DFT results

[rev-vdW-DF2] NH2 adsorbed on the bare (110) facet of Ta, molecular adsorption, coverage 0.81 nm⁻²: length of the shortest adsorbate-to-surface N-Ta bond = 2.25 Å